DFT results

SrAuAl₂ (space group Cmcm) by DFT-r2SCAN → bare intraband plasma frequency ħω_p 4.29 eV, smallest principal Drude plasma energy ħω_p 3.76 eV, lowest plasmon excitation energy 10.98 eV, localized surface plasmon resonance quality factor −ε1/ε2 at 633 nm 0.05, solar absorptance at zero transmittance 44 %, visible light transmission (VLT) through a 10 nm film 31 %
Sc₂NiIrIn₄ (space group Amm2) by DFT-r2SCAN → 5s-projected electron count per In site in the occupied bands 1.1, normalized first moment of the occupied In 5s projected density of states about EF -6.21 eV, 5p-projected electron count per In site in the occupied bands 2.4, normalized first moment of the occupied In 5p projected density of states about EF -3.22 eV
C₁₈H₁₆FNO (space group P2₁) by r2SCAN+rVV10 → Vzz at the O nucleus -23.2 ×10²¹ V/m², oxygen electric field gradient (EFG) asymmetry parameter 0.84, magnitude of CQ(O) 14.4 MHz, position of the highest-frequency peak in the oxygen NQR spectrum 3.90 MHz, Vzz at the N nucleus -13.5 ×10²¹ V/m², nitrogen electric field gradient (EFG) asymmetry parameter 0.70
CrGeS₃ (space group P2₁/m) by r2SCAN+rVV10 → heat of formation -0.66 eV/atom
CaY₂Zr₃N₆ (space group C2/m) by DFT-r2SCAN → Ca 3d contribution to N(EF) in states per eV per Ca atom 0.13, Y 4d contribution to N(EF) in states per eV per Y atom 0.29, Zr 4d contribution to N(EF) in states per eV per Zr atom 0.38, N 2p contribution to N(EF) in states per eV per N atom 0.071
La₂Ir₃CuAl₄ (space group P4̄m2) by DFT-r2SCAN → electronic density of states N(EF) with SO coupling 0.67 per eV per atom, atomisation energy per atom including spin-orbit effects 5.30 eV/atom
Ta5VC6 (space group C2/m) by DFT-r2SCAN → plasma frequency 3.89 eV, square root of the mean-square Fermi velocity 4.63 ×10⁵ m/s, resistivity–mean free path product (ρλ) 16.2 ×10⁻¹⁶ Ω m², smallest intraband plasma frequency 3.38 eV, maximum Drude plasma frequency 4.34 eV, product of bulk resistivity and mean free path (ρ0λ) along the optimal axis 13.5 ×10⁻¹⁶ Ω m²
MnP-type RhSb by DFT-r2SCAN → plasma frequency 3.55 eV, square root of the mean-square Fermi velocity 4.94 ×10⁵ m/s, resistivity–mean free path product (ρλ) 21.1 ×10⁻¹⁶ Ω m², smallest intraband plasma frequency 3.37 eV, maximum Drude plasma frequency 3.84 eV, product of bulk resistivity and mean free path (ρ0λ) along the optimal axis 18.9 ×10⁻¹⁶ Ω m²
hcp iron by DFT-r2SCAN → interband part of Im ε(ω) at a photon energy of 3 eV 17, interband part of Im ε(ω) at a photon energy of 5 eV 6.1
AgMnS2 (space group Cm) by DFT-r2SCAN → Vzz at the Ag nucleus -11.6 ×10²¹ V/m², silver electric field gradient (EFG) asymmetry parameter 0.79, Vzz at the Mn nucleus 0.42 ×10²¹ V/m², manganese electric field gradient (EFG) asymmetry parameter 0.66, magnitude of CQ(Mn) 3.38 MHz, position of the highest-frequency peak in the manganese NQR spectrum 0.947 MHz
LiTlGe₂Cl₆ (space group C2/c) by r2SCAN+rVV10 → formation energy relative to the convex hull 59 meV atom⁻¹, atomisation energy per atom 3.20 eV/atom, D_calc 3.46 g/cc, formation enthalpy with spin-orbit coupling -1.185 eV/atom
MnUF6·3H2O (space group C2/c) by r2SCAN+U → 2p-projected electron count per O site in the occupied bands 5.0, centroid of the occupied O 2p PDOS (E_VBM = 0) -5.43 eV, 1s-projected electron count per H site in the occupied bands 0.3, centroid of the occupied H 1s PDOS (E_VBM = 0) -8.44 eV, 2p-projected electron count per F site in the occupied bands 5.6, centroid of the occupied F 2p PDOS (E_VBM = 0) -4.59 eV
ZrIn₂ (space group Pnma) by DFT-r2SCAN → DOS at the Fermi level 0.35 per eV per atom
Fe₂Rh₅Pd (space group I4/mmm) by DFT-r2SCAN → shortest Fe–Rh distance 2.68 Å, shortest Rh–Pd distance 2.68 Å, nearest-neighbour spacing d(Rh–Rh) 2.68 Å
Ba4In3Ge (space group Pmm2) by DFT-r2SCAN → plasma frequency 0.52 eV, square root of the mean-square Fermi velocity 1.63 ×10⁵ m/s, resistivity–mean free path product (ρλ) 369 ×10⁻¹⁶ Ω m², smallest intraband plasma frequency 0.32 eV, maximum Drude plasma frequency 0.73 eV, product of bulk resistivity and mean free path (ρ0λ) along the optimal axis 228 ×10⁻¹⁶ Ω m²
La₃PdIn₅ (space group P6̄2m) by DFT-r2SCAN → bulk elastic modulus 62 GPa
BaPdZnIn2 (space group P4/nmm) by DFT-r2SCAN → ρλ figure of merit along the worst transport axis 40.7 ×10⁻¹⁶ Ω m²
ZnInCl₃ (space group Cc) by r2SCAN+rVV10 → hole effective mass along the b axis 1.5 m0, hole effective mass along the a axis 1.7 m0, hole effective mass perpendicular to the ab plane 16 m0
half-Heusler TiNiPb by DFT-r2SCAN → average Bader volume per Ti atom 11.7 Å^3, average Bader volume per Ni atom 16.6 Å^3, average Bader volume per Pb atom 25.8 Å^3
La₂Cu₆P₅ (space group I4/mmm) by DFT-r2SCAN → bulk elastic modulus 106 GPa
Sr3Pt4Al4 (space group Cmcm) by DFT-r2SCAN → Sr 4d contribution to N(EF) in states per eV per Sr atom 0.43, Pt 5d contribution to N(EF) in states per eV per Pt atom 0.21, Al 3p contribution to N(EF) in states per eV per Al atom 0.56
AgCd₂AlTe₄ (space group I4̄2m) by DFT-HSE06 → calculated bandgap 1.83 eV
P2S3 (space group P21/c) by DFT-HSE06 → calculated bandgap 3.14 eV
KTl₂UCl₆ (space group C2/m) by r2SCAN+U → me* at 3° from the (100) plane normal 0.52 m0, me* along b 0.64 m0, electron effective mass at 3° from the c axis 1.1 m0
Rb2MgSn (space group Cmcm) by DFT-r2SCAN → hole effective mass along the a axis 0.80 m0, hole effective mass along the c axis 1.6 m0, hole effective mass along the b axis 4.0 m0
(NH₄)₂PtCl₆ (ammonium hexachloroplatinate) (space group Fm3̄m) by r2SCAN+rVV10 → shear modulus G 12.2 GPa, Young's modulus of elasticity 31.2 GPa, Poisson's coefficient ν 0.28, D_calc 3.21 g/cc, bulk modulus 23.2 GPa, elastic anisotropy (universal index) 0.40 [observed: density = 3065 kg/m³ (293 K)]
Ca₄LaO(BO₃)₃ (lanthanum calcium oxyborate) (space group Cm) by DFT-r2SCAN → 5d-projected electron count per La site in the occupied bands 1.1, centroid of the occupied La 5d PDOS (E_VBM = 0) -2.23 eV, 4f-projected electron count per La site in the occupied bands 0.2, centroid of the occupied La 4f PDOS (E_VBM = 0) -1.20 eV, 2p-projected electron count per B site in the occupied bands 1.1, centroid of the occupied B 2p PDOS (E_VBM = 0) -4.14 eV
Sc₃FeRu₄ (space group P4/mmm) by DFT-r2SCAN → Bader partial charge averaged over Sc sites 1.48 e, Bader partial charge averaged over Fe sites 0.50 e, Bader partial charge averaged over Ru sites -1.23 e
CaYBi (space group I4/mmm) by r2SCAN+rVV10 → interband part of Im ε(ω) at a photon energy of 0.5 eV 7.5, interband part of Im ε(ω) at a photon energy of 0.75 eV 5.5, interband part of Im ε(ω) at a photon energy of 1 eV 6.9, interband part of Im ε(ω) at a photon energy of 1.25 eV 7.0, interband part of Im ε(ω) at a photon energy of 1.5 eV 6.0, interband part of Im ε(ω) at a photon energy of 2 eV 5.8
Ba₂Zn₃Ga₄Sn (space group P4̄m2) by DFT-r2SCAN → electronic density of states N(EF) with SO coupling 0.38 per eV per atom
Ca₂Rh₂Ge (space group Fdd2) by DFT-r2SCAN → Vzz at the Ca nucleus -3.55 ×10²¹ V/m², calcium electric field gradient (EFG) asymmetry parameter 0.83, magnitude of CQ(Ca) 3.50 MHz, position of the highest-frequency peak in the calcium NQR spectrum 0.694 MHz, Vzz at the Rh nucleus -11.9 ×10²¹ V/m², rhodium electric field gradient (EFG) asymmetry parameter 0.15
La₃MnAlSe₇ (space group P6₃) by r2SCAN+rVV10 → effective mass of electrons 5.40 m0